r²SCAN predicts that trigonal ordered Mg0.25Zn0.75O (#156) has a formation energy from the elements of -1.94 eV atom⁻¹. r2SCAN+rVV10 gives cubic In2SiCl6 (#225) a formation energy from the elements of -1.21 eV atom⁻¹. r2SCANh gives triclinic Mg2Zn2GeSi2As6S (#1) a formation energy from the elements of -0.49 eV atom⁻¹. r²SCAN predicts that rhombohedral ordered PtTe0.5Se0.5 (#160) has a formation energy from the elements of -0.31 eV atom⁻¹. r2SCAN+rVV10 predicts that tetragonal Ba2N (#140) has a formation energy from the elements of -0.55 eV atom⁻¹. r2SCAN+U gives La2Ti2O7 (P21) a formation energy from the elements of -3.66 eV atom⁻¹. r²SCAN gives monoclinic K2Se5 (#12) a formation energy from the elements of -0.66 eV atom⁻¹. r2SCAN+rVV10 predicts that CuAlTe2 (R3m) has a formation energy from the elements of -0.30 eV atom⁻¹. r²SCAN gives cubic Ni12Cu8Al3B6 (#225) a formation energy from the elements of -0.20 eV atom⁻¹. r²SCAN gives orthorhombic Bi2Se2S (#62) a formation energy from the elements of -0.42 eV atom⁻¹. r²SCAN gives orthorhombic Ba3GaS4Cl (#62) a formation energy from the elements of -2.17 eV atom⁻¹. r²SCAN gives orthorhombic Ti3N2 (#62) a formation energy from the elements of -1.66 eV atom⁻¹. r²SCAN predicts that tetragonal Y2PtIn8 (#123) has a formation energy from the elements of -0.54 eV atom⁻¹. r²SCAN predicts that tetragonal Zn6Ge5SiAs12 (#82) has a formation energy from the elements of -0.23 eV atom⁻¹. r²SCAN predicts that orthorhombic Ac2O3 (#62) has a formation energy from the elements of -3.53 eV atom⁻¹. r2SCAN+U gives Tl2HfMo3O12 (R32) a formation energy from the elements of -2.12 eV atom⁻¹. r²SCAN gives LiLuFeH6 (F-43m) a formation energy from the elements of -0.53 eV atom⁻¹. Experiment gives Ti3O5 (C2/m) a formation enthalpy of -2461 kJ/mol. r2SCAN+U gives orthorhombic Ti3O5 (#36) a formation energy from the elements of -3.22 eV atom⁻¹. r²SCAN predicts that hexagonal TiAlB4 (#191) has a formation energy from the elements of -0.53 eV atom⁻¹. r²SCAN gives LiO2 (Cmc21) a formation energy from the elements of -0.95 eV atom⁻¹. r2SCAN+U predicts that cubic KSrIrWO6 (#216) has a formation energy from the elements of -2.15 eV atom⁻¹. Experiment gives TiAl3 (DO22, I4/mmm) a formation enthalpy of -146.4 kJ/mol (298 K). r²SCAN gives tetragonal TiAl3 (#139) a formation energy from the elements of -0.44 eV atom⁻¹. r²SCAN predicts that monoclinic UNbO5 (#12) has a formation energy from the elements of -3.17 eV atom⁻¹. r²SCAN predicts that DyNi3Al9 (R32) has a formation energy from the elements of -0.56 eV atom⁻¹. r²SCAN predicts that YCrS3 (Pnma) has a formation energy from the elements of -1.72 eV atom⁻¹. r²SCAN predicts that CeAlBO5 (C2/c) has a formation energy from the elements of -3.17 eV atom⁻¹. r²SCAN gives Li5Ag2CuMg4Ge4Te16 (P-4) a formation energy from the elements of -0.58 eV atom⁻¹. r²SCAN gives tetragonal Cu4MgNb2Te8 (#121) a formation energy from the elements of -0.41 eV atom⁻¹. Experiment gives Ta2Si (I4/mcm) a formation enthalpy of -127 kJ/mol (298 K). PBEsol gives tetragonal Ta2Si (#140) a formation energy from the elements of -0.61 eV atom⁻¹. r²SCAN predicts that MgZr2 (R-3m) has a formation energy from the elements of 0.04 eV atom⁻¹. r²SCAN predicts that cubic Ir3Ga3P4 (#229) has a formation energy from the elements of -0.42 eV atom⁻¹. r2SCAN+rVV10 predicts that tetragonal BaCu2Bi2 (#139) has a formation energy from the elements of -0.34 eV atom⁻¹.